Computed values

Calculations on an O atom (neighbours In at 2.03 Å (which has 6 O), In at 2.07 Å (5 O), In at 2.15 Å (6 O); 2.72 Å from the defect) at an O vacancy holding one H (charge +1; as H on metal; the missing O was bonded to 2 In and 2 Ga; nearest metals Ga at 1.8 Å, Ga at 2.6 Å, In at 2.7 Å, Ga at 3.5 Å and Ga at 3.5 Å) in a-InGaO (In:Ga = 2:1) with HSE06 on r2SCAN geometries (remark: such values missed their lab check; a learned potential made the glass; includes a lasting rearrangement of the glass) yield a quadrupole coupling C_Q of ¹⁷O of 6.09 MHz and a field-gradient asymmetry η of 0.41.

Calculations on the etch step (*Ge)2GeH2 + H(g) → (*Ge)GeH3 + *Ge• (H• breaking the Ge-Ge back bond; once the site has reacted with 1 H2) on Ge(111) surface with each topmost Ge atom bonded to one H atom (computational cell spanning 1.25 nm² in the surface plane) with HSE06-D3(BJ)//r2SCAN+rVV10 (remark: not checked against measurements; includes the relief of any strain from the step before) yield a reaction energy (from the separated reactants to the product) of -1.24 eV.

With r2SCAN with HSE06 band edges, we obtain for Re on the Al site (Re_Al) in GaAl₇N₈ (gallium aluminum nitride) (Cm) (atomically ordered alloy, substitution at the 4b Wyckoff site, 4 neighbouring N atoms, average site–N distance 1.89 Å) (remark: spin-orbit coupling matters here, and is left out; less sure for a partly filled d or f shell; a charge may not be stable; an unsure finite-size correction; the host's gap may be too narrow) a transition level above valence band (+4/+3) of 0.15 eV and a transition level below conduction band (+4/+3) of 5.08 eV.

With HSE06 hybrid DFT, we obtain for an O vacancy with added NH near the interface of SiO2 on Si0.75Ge0.25(001) strained to Si (at a depth of 0.3 Å in the Si₀.₇₅Ge₀.₂₅ from interface 1) (remark: one site in one model) a net spin moment (charge state 0) of 0.00 μB.